* Bi(0001)/TaN(10$\bar{1}$1) (ε-TaN type): r²SCAN+rVV10 work of separation 1.11 J/m², work of adhesion (at most twice the metal's surface energy) 0.622 J/m², contact angle 0 degrees, spacing 1.95 Å
* β-Al0.25In0.25Ga1.5O3/β-Ga2O3 on β-Al0.25In0.25Ga1.5O3(001): a dielectric-dependent hybrid with spin–orbit coupling electron barrier from the first layer into the second -0.0383 eV, computed first layer's gap 4.93 eV, computed second layer's gap 4.90 eV
* RbN$_3$(112) (I4/mcm) on SrCuAs(10$\bar{1}$2) (P6$_3$/mmc): r²SCAN+rVV10 work of separation 0.723 J/m², shortest distance across 2.25 Å, interface dipole -1.75 eV
* 2D heterostructure PtSe$_2$/ZrSe$_2$: r²SCAN+rVV10 with HSE06 band edges electron barrier from the lower sheet into the upper 0.755 eV